| Formula | System | Method | Remark | Polarization switching barrier [meV per 10-atom cell] |
|---|---|---|---|---|
| CuInP₂S₆-type monolayer of AgLaP₂S₆ | homogeneous switching at fixed cell | r²SCAN+rVV10 | not checked against measurements | 120.38 |